Calculated properties

r2SCAN+rVV10 predicts that the band of the Zr-N stretch of N bonded to two C and Zr (mixed with the rock of CH3 bonded to N; the higher in wavenumber of 2 such; one mode per cell) at the reacting site after the step O-SiMe3* + ZrCp(NMe2)3 → O-Zr(C5H5)(NMe2)2* + SiMe3(NMe2) (earlier: SiMe3(NMe2) binds at O-H and loses NMe2 as HNMe2) on α-cristobalite SiO2(101) with 4.9 single silanols per nm² (1.6 nm² cell) (remark: the product may have lower forms) has an avg. bond length (stretching bonds) of 2.025 Å, a longitudinal Cartesian force constant between the bonded atoms of 17.8 eV/Å² and a portion of the band attributable to the stated motion of 43 %.